DFT results

Ge2Si [I4_1/amd], +2% equibiaxial strain in (110), other strain components zero by LDA => calculated band gap 0.29 eV
B3N2P [Imm2] by PET-MAD-S 1.6 (machine-learned potential) => shear modulus (Hill average) 232.6 GPa, Young's modulus (Hill average) 535.6 GPa, Poisson's ratio (Hill average) 0.151, Vickers hardness (empirical estimate) 35.13 GPa, longitudinal speed of sound in a polycrystal 13.14 km/s, transverse speed of sound in a polycrystal 8.425 km/s
TiNbMoRu [F-43m] by HSE => formation energy -0.45 eV/atom
Pb3GeSi6 [R3m] by HSE => formation energy 0.35 eV/atom